Calculated properties

TaCo6Ge6(10-11) (P6/mmm), 3.7 Å thick film / PBEsol / D(E) averaged from about 0.2 eV below to about 0.2 eV above EF 0.932 states/eV per atom
HfZrTa2Nb2 (Cm) / OFR2 / D(E) averaged from about 0.4 eV below to about 0.4 eV above EF 1.309 states/eV per atom
A15 Cr3Pt (Pm-3n), Sn substituting for Pt, 12.5% Sn / r2SCAN+SOC / D(E) averaged from about 0.4 eV below to about 0.4 eV above EF 1.194 states/eV per atom
wolframite InTaO4 (P2/c), Lu substituting for Ta, 1 in 4 / r2SCAN+rVV10 / calculated largest gap near EF 3.468 eV / calculated energy gap between occupied and unoccupied states 0.350 eV
Li2TeI6 (R-3) / rVV10 / compression modulus 17 GPa
HfSn2Pt2S10 (P3m1) / DD-r2SCANH / calculated largest gap near EF 1.070 eV / calculated energy gap between occupied and unoccupied states 1.070 eV
FeIr3Ga2 (P4/mmm), (101) surface, 5.7 Å film / HSE06 / net magnetization 0.72 μB per atom
Co3Ni2AgAl15 (Cm) / PBEsol / net magnetization 0.07 μB per atom
Sr4CaS5(100) (I4/mmm), 6.3 Å thick film / HSE06 / calculated band gap 2.16 eV
Ag4Al3(100) (C2/m), 11.0 Å thick film / PBEsol / work function φ 4.61 eV
FePtPdNi5 (Pmmm) / r²SCAN / lattice parameter along the a axis 3.503 angstrom / cell parameter along the b axis 5.233 angstrom / lattice parameter c 5.236 angstrom
TiNb2C(10-10) (P6_3/mmc), 8.0 Å thick film / HISS / work function φ 3.15 eV